{"compound": "BaAl4(110)", "space_group": "I4/mmm, No. 139", "method": "PBEsol", "surface energy [J/m²]": 1.0}
{"compound": "MnCoAl5(001)", "space_group": "P4/mmm, No. 123", "method": "r2SCAN", "surface energy [J/m²]": 1.4}
{"compound": "MnRh4(121)", "space_group": "I4/m, No. 87", "method": "r2SCAN", "surface energy [J/m²]": 2.1}
{"compound": "La2W2O9(100)", "space_group": "P-1, No. 2", "method": "r2SCAN", "surface energy [J/m²]": 0.6}